{"compound": "Ca₂TiSnO₆", "space_group": "#123", "method": "PBEsol", "shear modulus (Hill average) [GPa]": 95.07, "Young's modulus (Hill average) [GPa]": 241.4, "elastic constant C11 [GPa]": 299.2, "elastic constant C12 [GPa]": 135.7, "elastic constant C13 [GPa]": 93.07}
{"compound": "Cu₂Co₃", "space_group": "#164", "system": "in the Cu₂Al₃ lattice", "method": "PBE", "mean distance to the nearest neighbour [Å]": 2.477, "mean distance from the Co site to its first shell of neighbours [Å]": 2.702}
{"compound": "Sc₂SeTe₂", "space_group": "#166", "method": "rev-vdW-DF2", "bulk modulus [GPa]": 32}
{"compound": "Ga2SeS", "system": "sheet, +1% biaxial strain in its plane", "method": "PBE", "calculated smallest direct gap [eV]": 2.227}
{"compound": "Mg2ZnO3", "space_group": "P-6m2", "system": "+1% biaxial strain in the (0001) plane", "method": "LDA", "electron effective mass [electron masses]": 0.28}
{"compound": "BiSeBr", "space_group": "Pnma", "method": "r2SCAN+D3(BJ)", "lowest optical phonon at the zone centre (negative if imaginary) [cm⁻¹]": 22.53}
{"compound": "MgCu₆Zn", "space_group": "#123", "system": "(110) in-plane biaxial strain of +0.8%", "method": "r2SCAN", "volume [Å³ per atom]": 12.6}
{"compound": "TiVO4", "space_group": "P-421m", "system": "+1.5% biaxial strain in the (001) plane, other dimensions held", "method": "PBEsol", "mean distance to the nearest neighbour [Å]": 1.898, "shortest distance from O to its first shell of neighbours [Å]": 1.874, "longest distance from O to its first shell of neighbours [Å]": 2.003}
{"compound": "Ni9Al2Ge", "space_group": "P-3m1", "method": "PBEsol", "lattice constant a [Å]": 4.981, "lattice constant c [Å]": 6.099, "density [g/cm³]": 8.299, "mean distance to the nearest neighbour [Å]": 2.476}
{"compound": "TaCrC2", "space_group": "R-3m", "method": "LDA", "density [g/cm³]": 11.31, "mean distance to the nearest neighbour [Å]": 2.090, "lattice constant a [Å]": 3.032, "lattice constant c [Å]": 14.22, "mean distance from the Cr site to its 6 nearest neighbours [Å]": 2.065}
{"compound": "gallium telluride", "system": "2D slab, biaxial in-plane strain ε = +1.5%", "method": "r2SCAN", "lowest optical phonon at the zone centre (negative if imaginary) [cm⁻¹]": 44.37}
{"compound": "ZrMoS₄", "space_group": "#187", "system": "in the ZrMoSe₄ lattice", "method": "r2SCAN+rVV10", "remark": "doubtful", "density of states within about 0.2 eV of the Fermi level [states/eV per atom]": 0.191}